Calculated properties

According to HSE06, the germanium-nitrogen pair (Ge_Al–N_i) in wurtzite aluminum nitride (space group P6_3mc) (charge +1, spin 1/2, about Cs symmetry, nucleus: Al with 4 N at 1.84 to 1.88 Å, 2.54 Å from the atom with the most spin, mean of 2 alike) (remark: the isotropic part lacks core polarization) has a ²⁷Al isotropic hyperfine coupling constant of 55.4 MHz and a b(²⁷Al) = (A_∥ − A_iso)/2 of 8.42 MHz.